First-principles data

At the rev-vdW-DF2 level, Ni_2 on fully CH3-terminated Si(111) (one CH3 on each top Si atom) (most stable configuration found, no reaction with the surface) (remark: the same calculation in r2SCAN+rVV10 missed its lab check; may include a change of the surface itself; an atom lies within the surface; the program warned about an electronic state) shows a per-atom atomisation energy of the adsorbed cluster into gas-phase atoms, leaving the clean slab of 3.37 eV.

At the r2SCAN+rVV10 in VASP level, Ti_4/Gr (most stable configuration found, no reaction with the surface) (remark: this method missed its lab check) shows a per-atom atomisation energy of the adsorbed cluster into gas-phase atoms, leaving the clean slab of 2.78 eV.

According to r2SCAN+rVV10, In6 cluster on freestanding monolayer MoS2 with one in 16 top S atoms missing (most stable configuration found, no reaction with the surface) (remark: this method missed its lab check; a larger cell may hold a lower, longer shape; the flat form isn't level) has a per-atom atomisation energy of the adsorbed cluster into gas-phase atoms, leaving the clean slab of 2.24 eV.

At the HSE06+D3(BJ)//r2SCAN+rVV10 level, a 2-atom Mo cluster on α-cristobalite SiO2(101) with 4.9 single silanols per nm² (lowest form found, unreacted with the surface) (remark: the same calculation in r2SCAN+rVV10 missed its lab check; rests on an intact structure that is metastable against reacting with the surface) shows a per-atom atomisation energy of the adsorbed cluster into gas-phase atoms, leaving the clean slab of 1.75 eV.